Computed values

At the LDA level, the (11-20) facet of copper gallium ditelluride (CuGaTe2) in #156 (film 6.4 angstroms in thickness) shows an ionization potential (IP) of 5.02 eV.
According to HSE06, a neutral W-on-Se antisite (site 5 of 8) in Ta2WMoSe8 in P1 (24-atom cell, from the pure elements) (remark: doubtful: it includes the strain energy of another functional's geometry) has an E_f of 4.64 eV.
According to r²SCAN+D3(BJ), silicon replacing carbon (Si(C)) (site 2 of 3) in Al2C3Ti4V in #160 (site fraction 1/12) (remark: doubtful: it includes the strain energy of another functional's geometry) has an energy of substitution of 4.24 eV.
According to HSE06, BaSr2LaRuZnO8 in Amm2 has a heat of formation of -2.41 eV per atom.
According to PBEsol, Ga3PAs2 in Pm has a vt (polycrystal) of 3.061 km/s and a ΘD (elastic) of 362.0 K.
According to r²SCAN+D3(BJ), Al3Ga3N7Sc in #160 has a ⟨ε∞⟩ of 6.393 and a directionally averaged long-wavelength refractive index of 2.529.
According to HSE06+D3, an ultrathin sheet of diantimony trisulfide (Sb2S3) in #2 (2L) has an E_vac − E_CBM of 3.09 eV.
At the r2SCAN level, the (110) facet of NiRuY2 in #123 (film 11.9 angstroms in thickness) (remark: doubtful) shows an electronic density of states near the Fermi level (within about 0.2 eV) of 0.685 states/eV per atom.